{"formula": "tetragonal Y4GeBi2", "sg": "I-42d", "xc": "r2SCAN+rVV10", "density of states at the Fermi level [per eV per atom]": 0.35}
{"formula": "orthorhombic SrLaMg10", "sg": "Pmmm", "xc": "DFT (r2SCAN)", "shortest Mg–Mg distance [Å]": 3.01, "shortest La–Mg distance [Å]": 3.51, "shortest Sr–Mg distance [Å]": 3.56}
{"formula": "AgAuTe", "sg": "C2/m", "xc": "r2SCAN+rVV10", "elastic constant C46 [GPa]": -3.9}
{"formula": "monoclinic Sr2ThHfP4", "sg": "P2/m", "xc": "r2SCAN+rVV10", "electric field gradient V_zz at Th [×10²¹ V/m²]": 5.87, "quadrupole asymmetry parameter for thorium": 0.27, "Th NQCC (absolute value) [MHz]": 442, "highest Th NQR frequency [MHz]": 131, "electric field gradient V_zz at Hf [×10²¹ V/m²]": -5.43, "quadrupole asymmetry parameter for hafnium": 0.14}
{"formula": "monoclinic AcPuN2I", "sg": "P21/m", "xc": "hybrid DFT (HSE06)", "calculated minimum direct band gap [eV]": 1.87}
{"formula": "Ba6Au5P", "sg": "Immm", "xc": "DFT (r2SCAN)", "density of states at the Fermi level [per eV per atom]": 0.71}
{"formula": "monoclinic SrLaMnNbO6", "sg": "Pc", "xc": "r2SCAN+U", "Pugh's ratio B/G": 2.27, "longitudinal speed of sound [km/s]": 6.29, "shear wave velocity [km/s]": 3.31, "average speed of sound [km/s]": 3.70, "θ_D [K]": 466, "minimum lattice thermal conductivity [W/(m·K)]": 1.3}
{"formula": "defect chalcopyrite CdAl2Te4", "xc": "r2SCAN shifted to the HSE06 gap+SOC", "refractive index at 589 nm (E ⊥ c)": 2.97, "RI at 589 nm (along c)": 2.96}
{"formula": "HfTi5Mn4", "sg": "P4/mmm", "xc": "DFT (r2SCAN)", "J_s [T]": 0.23, "spin polarisation at the Fermi level [%]": -47}
{"formula": "tetragonal ZrNbGe2Sb2", "sg": "P4mm", "xc": "DFT (r2SCAN)", "shortest Ge–Ge distance [Å]": 2.67, "shortest Nb–Ge distance [Å]": 2.77, "shortest Zr–Ge distance [Å]": 2.87, "shortest Nb–Sb distance [Å]": 2.91, "shortest Zr–Sb distance [Å]": 2.94}
{"formula": "monoclinic RbNa3S2", "sg": "C2/m", "xc": "r2SCAN+rVV10 shifted to the HSE06 gap", "optical absorption edge at 1 μm⁻¹ (direct transitions only) [eV]": 2.97, "calculated absorption threshold measured from the band-gap energy [eV]": 0.09, "optical absorption edge at 10 μm⁻¹ (direct transitions only) [eV]": 3.60, "direct-transition absorption coefficient α(589 nm) [per μm]": 0.00, "ideal PCE at 0.5 μm absorber thickness (direct transitions only) [%]": 4.8}
{"formula": "rhombohedral Y4MgZnAl2", "sg": "R-3m", "xc": "DFT (r2SCAN)", "mean Y Bader volume [Å³]": 18.7, "mean Mg Bader volume [Å³]": 12.8, "mean Zn Bader volume [Å³]": 27.2, "mean Al Bader volume [Å³]": 38.7}
{"formula": "orthorhombic Na2HgNiF7", "sg": "Imma", "xc": "r2SCAN+U", "average electron effective mass [m_0]": 5.50}
{"formula": "Na4Er3YSe8", "sg": "R-3m", "xc": "r2SCAN+rVV10", "hole eff. mass (ab plane) [m_0]": 0.53, "c-axis hole mass m_h,c [m_0]": 3.0}
{"formula": "monoclinic Sr2OSe", "sg": "P21/c", "xc": "r2SCAN+rVV10", "calculated minimum direct band gap [eV]": 3.66}
{"formula": "trigonal Tl2GeF6", "sg": "P-3m1", "xc": "DFT (r2SCAN)", "electric field gradient V_zz at F [×10²¹ V/m²]": 13.1, "quadrupole asymmetry parameter for fluorine": 0.13}
{"formula": "orthorhombic LaNi2Zn", "sg": "Pmmn", "xc": "DFT (r2SCAN)", "(ρλ)_max (worst transport axis) [×10⁻¹⁶ Ω m²]": 40.6}
{"formula": "monoclinic Rb2Ag2NpS4", "sg": "C2/m", "xc": "r2SCAN+rVV10 shifted to the HSE06 gap", "long-wavelength index of refraction": 2.34, "ε_inf": 5.50, "refractive index at 589 nm": 2.62, "birefringence in the long-wavelength limit": 0.250, "refractive-index anisotropy at 589 nm": 0.547, "optical absorption edge at 1 μm⁻¹ (direct transitions only) [eV]": 2.09}
{"formula": "tetragonal CdBi2", "sg": "I4122", "xc": "r2SCAN+rVV10", "intraband plasma frequency [eV]": 0.96, "root-mean-square Fermi velocity [×10⁵ m/s]": 3.93, "λ × ρ_0 [×10⁻¹⁶ Ω m²]": 258, "lowest Drude plasma frequency [eV]": 0.90, "largest principal plasma frequency [eV]": 1.09, "electrical resistivity times electron mean free path (ρ·λ) for transport along the best axis [×10⁻¹⁶ Ω m²]": 243}
{"formula": "triclinic Nb(PF6)F4", "sg": "P-1", "xc": "r2SCAN+rVV10 shifted to the HSE06 gap", "n (λ = 589 nm, E at 40° to b)": 1.48, "principal refractive index at 589 nm (5° from a)": 1.49, "n (λ = 589 nm, E at 41° to c)": 1.52}
{"formula": "tetragonal HfZrO4", "sg": "P-4m2", "xc": "r2SCAN+SOC", "r2SCAN E_g w/ SOC [eV]": 4.84}
{"formula": "monoclinic NaTl2In3Cl6", "sg": "C2/m", "xc": "r2SCAN+rVV10", "formation energy from the elements [eV per atom]": -1.2}
{"formula": "MnRe2O8", "sg": "C2/m", "xc": "r2SCAN+U+rVV10", "mean Mn Bader volume [Å³]": 9.7, "mean Re Bader volume [Å³]": 11.2, "mean O Bader volume [Å³]": 15.9}
{"formula": "monoclinic K3Co2PaO6", "sg": "C2/m", "xc": "r2SCAN+U", "average electron effective mass [m_0]": 5.60}